First-principles data

[HSE06] V6CN2 (P-31m): bulk modulus B0 = 302 GPa
[PBEsol] WPt2In (P4/mmm): bulk modulus B0 = 207 GPa